{"formula": "Ba2SbSnP", "sg": "P21/m", "case": "(010) surface, 9.2 Å film", "xc": "r²SCAN", "calculated smallest direct gap [eV]": 1.180}
{"formula": "La8Ge5Sn", "sg": "I-4", "case": "neutral V(La) (3-fold site), pure-element reservoirs, 28-atom supercell", "xc": "r²SCAN", "formation energy [eV]": 3.7}
{"formula": "calcium pyroantimonate", "sg": "Fd-3m", "case": "neutral Ca(Sb), pure-element reservoirs, 44-atom supercell", "xc": "LDA", "remark": "doubtful: it includes the strain energy of another functional's geometry", "formation energy [eV]": 0.8}
{"formula": "CaCo2BP", "sg": "I4mm", "xc": "v2-sregTM", "density of states within about 0.2 eV of the Fermi level [states/eV per atom]": 0.349}